At the DFT (PBE) level, LaY3O6 in R3 shows an electron effective mass of 0.57 electron masses. At the r2SCAN meta-GGA level, La2LuAl3O9 in Cmmm (at 1.5 GPa) shows an electron effective mass of 0.52 electron masses. At the PBE+D3 level, CdZn4Se5 in I-4m2 (-2% biaxial strain in the (100) plane) shows an electron effective mass of 0.09 electron masses. At the r2SCAN+D3(BJ) level, PbGeBr6 in P312 shows an electron effective mass of 0.92 electron masses. According to DFT (PBE), Ba2SrSn3O9 in P4/mmm has an electron effective mass of 0.14 electron masses. At the r2SCAN+rVV10 level, Sr2ZrGeO6 in Amm2 shows an electron effective mass of 0.37 electron masses. At the DFT-LDA level, 1T-HfS2 (+2% uniaxial strain along [1-100]) shows an electron effective mass of 0.53 electron masses. At the r2SCAN+D3(BJ) level, ZnSnO2 in P21/m shows an electron effective mass of 0.38 electron masses. At the r2SCAN meta-GGA level, Sc4YN5 in R-3m shows an electron effective mass of 0.23 electron masses. According to DFT (PBE), monoclinic NaOH has an electron effective mass of 0.47 electron masses. At the DFT (PBEsol) level, MgPb2S2Se in Imm2 (-1.5% biaxial strain in the (001) plane) shows an electron effective mass of 0.22 electron masses. At the WC level, ScCu2GaO4 in P-3m1 shows an electron effective mass of 0.47 electron masses.